Computed values

Calculations on Li₂ZrO₃ [Cmmm] with SCAN+rVV10 yield an energy of formation of -3.08 eV per atom. Experiment gives Li2ZrO3 (C2/c) a formation enthalpy of -1757.3 kJ/mol (298 K).

Calculations on Li₂CdSnBr₆ [R3] (+1.5% biaxial strain in the (10-10) plane, other dimensions held) with DFT-r2SCAN yield a lowest optical phonon at the zone centre (negative if imaginary) of 45.80 cm⁻¹.

With SevenNet-0 (machine-learned potential), we obtain for Ca3AlO [Pm-3m] a volume of 22.7 Å³ per atom.

Calculations on MgCu₅ [P6̄2m] with DFT-PBEsol yield an energy of formation of -0.02 eV per atom.

With DFT-r2SCAN, we obtain for MnRh₂Al₃ [P4/mmm] (+3% biaxial strain in the (110) plane, other dimensions held) a lowest optical phonon at the zone centre (negative if imaginary) of 99.55 cm⁻¹.

Calculations on AuInSn [F4̄3m] with DFT (LDA) yield an energy of formation of -0.24 eV per atom.

With AM05, we obtain for MgHfCuZn [Imm2] a density of states within about 0.4 eV of the Fermi level of 0.366 states/eV per atom.

With AM05, we obtain for Pd₂Si₃ [P6₃/mmc] a volume of 15.5 Å³ per atom.

With DFT-HSE06, we obtain for LaLuNb₂O₈ [Cm] (+1% biaxial strain in the (001) plane) a theoretical band gap of 4.24 eV.

Calculations on Al₅N₂PAs₂ [R3m] with DFT-PBEsol yield a volume of 16.9 Å³ per atom.

Calculations on Ge₃S₂Se₄ [P3̄m1] with r²SCAN+D3(BJ) yield a volume of 21.8 Å³ per atom.

Calculations on In₅BiS₂Se₂Te₅ [Cm] with optB86b-vdW (remark: doubtful: it includes the strain energy of another functional's geometry) yield an energy of mixing from Bi6S2Se2Te5 and In6S2Se2Te5 in the C2/m structure of 1.491 meV/atom.